First-principles data

1. H-covered Ge(111), reaction H* + H* → H2(g) (recombinative desorption) at two neighbouring top atoms (Ge-H and Ge-H), 1.25 nm² cell: transition-state theory on HSE06-D3(BJ)//r2SCAN+rVV10 (remark: r2SCAN+rVV10 missed its lab check on barriers) common logarithm of the reaction rate constant over the barrier (s⁻¹) at T = 300 °C -2.5, common logarithm of the reaction rate constant over the barrier (s⁻¹) at T = 400 °C -0.2, common logarithm of the reaction rate constant over the barrier (s⁻¹) at T = 500 °C 1.6
2. dissociation of adsorbed CNH into adsorbed CN and H on Ru(101̄5): harmonic transition-state theory on RPBE//rev-vdW-DF2 decadic logarithm of the forward rate coefficient in s⁻¹ at 200 °C 2.7, decadic logarithm of the forward rate coefficient in s⁻¹ at 300 °C 4.5, decadic logarithm of the forward rate coefficient in s⁻¹ at 400 °C 5.9, log10 of the backward rate constant in site⁻¹ s⁻¹ at 300 °C and unit coverages 1.3